Calculated properties

Calculations on oxygen vacancy in amorphous In–Sn–Zn–O (In:Sn:Zn = 1:1:1) (E$_F$ at the CBM, referenced to ½O$_2$) with DD-PBE0 (remark: a learned potential made the glass; not checked against measurements) yield a standard deviation of the defect formation energy across sites (q = +2) of 0.81 eV.